[GFN1-xTB (tight binding)] IrRh7 in Fm-3m (remark: without LO-TO splitting): highest zone-center phonon = 200 cm⁻¹
[vdW-DF-cx] CuSn2 in Fm-3m (remark: without LO-TO splitting): highest zone-center phonon = 133 cm⁻¹
[PBEsol] ZrMoCN in P-6 (remark: without LO-TO splitting): highest zone-center phonon = 815 cm⁻¹
[HISS] Fr2CdH4 in I4/mmm, +3.6% shear strain between [001] and [110]: lowest optical phonon at the zone centre (negative if imaginary) = -205.2 cm⁻¹
[EV93] Sr2Au2SSeF2 in P4mm (remark: doubtful): mean electronic relative permittivity = 6.299, long-wavelength refractive index (mean over directions) = 2.510
[PBEsol+U] Lu2Ni2Ga in Immm: volume = 16.9 Å³ per atom
[PBEsol] ordered K0.5Na0.5InIBr in P2/m: electron effective mass = 0.37 electron masses
[r2SCAN] Zr4NiSi in I422: resistivity times mean free path, ρλ (along c) = 13.84 10⁻¹⁶ Ω m²